the aqueous cleavage of the Si-O bond of SiF-O at a corner of the prism Si6O9, on the edge between its two triangles, whose other corners bear H (a cluster model of SiO2) by OH⁻ (3 further explicit waters, etchant at 1 mol/L, associative path) was studied in ωB97M-V/SMD//B3LYP-D4 (remark: this method missed its lab check; the change with temperature is unreliable), where its Gibbs free energy barrier at 80 °C (largest rise from the reactants or any preceding minimum) equals 57.8 kJ mol⁻¹ and its base-10 logarithm of the per-bond Eyring rate in s⁻¹ at 80 °C and an etchant concentration of 1 mol L⁻¹ equals 4.3.